[r2SCAN+rVV10] a-SiO2 slab with 4.1 surface OH per nm², dichlorobis(cyclopentadienyl)hafnium adsorbed on a full inhibitor layer of bis(dimethylamino)dimethylsilane (bound by SiMe2(NMe2)2 + H* → SiC4H12N* + C2H7N; 2.1 per nm²), less one molecule per cell,, 1.45 nm² cell (remark: not checked against measurements; one patch of a glass that a learned potential made; the reference layer relaxed to a lower form; the slab has a lower form): E_ads of the molecule (negative = bound) = -0.87 eV
[RPBE//r2SCAN+rVV10] bare W(110) surface, pyridine adsorbed, 1.13 nm² cell (remark: not checked against measurements): E_ads of the molecule (negative = bound) = -1.32 eV
[rev-vdW-DF2//r2SCAN+rVV10] AlN(0001), with NH2 on three in four of the top Al atoms and NH3 on the rest, carrying the product of N-H* + MoO2Cl2 → N-MoO2Cl* + HCl, H2 adsorbed, 1.00 nm² cell (remark: not checked against measurements; the polar slab has an unscreened field; the precursor's own reaction is doubtful; the reference surface relaxed to a lower form): E_ads of the molecule (negative = bound) = -0.09 eV
[HSE06-D3(BJ)//r2SCAN+rVV10] NH2/OH/NH-terminated amorphous Si2N2O (1.7, 3.4 and 3.4 groups/nm², respectively), MoCl5 adsorbed, 1.18 nm² cell (remark: not checked against measurements; includes a surface proton's move; one patch of a glass that a learned potential made; the slab has a lower form): E_ads of the molecule (negative = bound) = -1.68 eV